DFT results

compound; space group; method; remark; result
potassium neptunium iodide (K₂NpI₆); #148; HSE06; -; theoretical smallest direct gap 2.40 eV
cesium lithium indium fluoride (Cs₂LiIn₃F₁₂); #166; HSE06; -; theoretical energy gap 6.55 eV
magnesium nickel oxide (Mg₅Ni₃O₈); #166; r²SCAN+U; -; "electron density-of-states effective mass 11 m₀; conduction band effective density of states N_c at 300 K 9.4e+20 cm^-3; energy distance to the next-lowest conduction band with the same spin orientation 0.03 eV; effective mass of a hole (m*_h) 3.5 m₀; hole DOS effective mass 6.8 m₀; effective DOS N_v (T = 300 K) 4.4e+20 cm^-3"
CsTl₂PBr₆; #160; r²SCAN+rVV10; -; "electron mass m* in the basal (ab) plane 0.43 m₀; effective mass of electrons along the crystallographic c axis 3.9 m₀"
intermetallic Rh₃Zn₂Ga; #65; r2SCAN; -; "reflectivity (450 nm) 50 %; reflectivity (550 nm) 49 %; reflectivity (633 nm) 47 %; reflectivity (650 nm) 48 %"
Sb₈Te₉; #166; r²SCAN+rVV10; -; "imaginary part of the interband dielectric function at 0.5 eV 18; imaginary part of the interband dielectric function at 0.75 eV 25; imaginary part of the interband dielectric function at 1 eV 34; imaginary part of the interband dielectric function at 1.25 eV 46; imaginary part of the interband dielectric function at 1.5 eV 59; imaginary part of the interband dielectric function at 2 eV 56"
ordered Hf₀.₅Ti₀.₅Sb₀.₅P₀.₅; #164; r2SCAN; -; "5d orbital population per Hf atom (occupied states) 3.2; mean energy of the filled hafnium 5d states measured from the Fermi level -3.18 eV; 3d orbital population per Ti atom (occupied states) 3.0; mean energy of the filled titanium 3d states measured from the Fermi level -2.22 eV; 5s orbital population per Sb atom (occupied states) 1.5; mean energy of the filled antimony 5s states measured from the Fermi level -9.85 eV"
SrY2AgAu2In3; Amm2; r2SCAN; -; "imaginary part of the interband dielectric function at 3 eV 14; imaginary part of the interband dielectric function at 5 eV 4.5"
ordered CsIn₀.₅Al₀.₅Se₂; #5; r²SCAN+rVV10 shifted to the HSE06 gap; -; "direct absorption edge (α = 1 μm⁻¹) 3.56 eV; theoretical absorption onset energy minus bandgap 0.27 eV; direct absorption edge (α = 10 μm⁻¹) 3.98 eV; absorption coefficient at 589 nm from direct transitions 0.00 per μm; ideal solar conversion efficiency of a 0.5 micron thick PV cell without phonon-assisted absorption 1.0 %"
GdSc(BO₃)₂; #148; r2SCAN; -; volume per atom 11.2 Å3/atom
strontium magnesium palladium antimonide (Sr₂MgPd₄Sb₃); #115; r2SCAN; -; heat of formation -0.86 eV per atom
ordered Mg₀.₅Cd₀.₅Te; #26; r²SCAN+rVV10 shifted to the HSE06 gap; -; "long-wavelength limit of the optical refractive index n_∞ 2.45; high-frequency relative permittivity 6.00; real refractive index (589 nm) 2.67; long-wavelength birefringence 0.013; Δn at 589 nm 0.014; direct absorption edge (α = 1 μm⁻¹) 2.46 eV"
ThZrN₂Te; #11; r2SCAN; -; "shortest Zr–N distance 2.08 Å; shortest Th–N distance 2.33 Å; shortest Zr–Te distance 3.02 Å"
intermetallic Ba₂Ag₄Zn₃Al; #115; r2SCAN; -; "elastic modulus c11 82.6 GPa; elastic modulus c12 24.9 GPa; elastic modulus c13 47.9 GPa; elastic modulus c33 61.5 GPa; elastic modulus c44 20.5 GPa; elastic modulus c66 1.7 GPa"
L10 NiPt; P4/mmm; r2SCAN; -; "3d orbital population per Ni atom (occupied states) 8.7; mean energy of the filled nickel 3d states measured from the Fermi level -2.05 eV; 5d orbital population per Pt atom (occupied states) 9.0; mean energy of the filled platinum 5d states measured from the Fermi level -3.71 eV"
MgMn2C; P63/mmc; r2SCAN; -; net spin moment 0.00 μ_B/atom
intermetallic Ca₃Ag₈Au; #160; r2SCAN; -; "average Bader charge of Ca 1.39 e; average Bader charge of Ag -0.43 e; average Bader charge of Au -0.75 e"
Ga; C2/m; r2SCAN; -; "unscreened plasma energy of the conduction electrons 10.83 eV; unscreened plasma energy (minimum over polarisation directions) 10.06 eV; energy of the lowest plasmon mode 13.78 eV; quasi-static Q_LSPR (−ε_1/ε_2) at 633 nm 1.1; solar absorptance α_s (opaque) 14 %; light transmittance τ_v of a 10 nm layer 7 %"
Ca₃Ti₂Si₃O₁₂ garnet; -; r²SCAN+U; -; "average Bader charge of Ca 1.62 e; average Bader charge of Ti 2.11 e; average Bader charge of Si 3.30 e; average Bader charge of O -1.58 e"
intermetallic IrPtSn₂; #164; r2SCAN; -; "Sn-site V_zz 7.45 ×10²¹ V/m²; EFG asymmetry (Sn) 0.00"
NaHoP4O12; P21/c; r²SCAN shifted to the HSE06 gap; 4f levels left out; "direct absorption edge (α = 1 μm⁻¹) 8.29 eV; theoretical absorption onset energy minus bandgap 0.59 eV; direct absorption edge (α = 10 μm⁻¹) 8.84 eV; absorption coefficient at 589 nm from direct transitions 0.00 per μm; ideal solar conversion efficiency of a 0.5 micron thick PV cell without phonon-assisted absorption 0.0 %"
barium niobium fluoride (BaNb₂F₁₂); #1; r2SCAN; -; "mean Ba Bader volume 24.1 Å3; mean Nb Bader volume 8.6 Å3; mean F Bader volume 15.4 Å3"
intermetallic ScAu₄Zn₂Al; #166; r2SCAN; -; "L* value 85; colour parameter a* 0.00; yellowness (b*) 2; C* (CIELAB color) 2"
intermetallic Pd₅Cu₂Zn₂; #8; r2SCAN; -; "unscreened plasma energy of the conduction electrons 5.03 eV; unscreened plasma energy (minimum over polarisation directions) 4.40 eV; quasi-static Q_LSPR (−ε_1/ε_2) at 633 nm 0.53; solar absorptance α_s (opaque) 33 %; light transmittance τ_v of a 10 nm layer 27 %; bandwidth of hyperbolic dispersion 0.00 eV"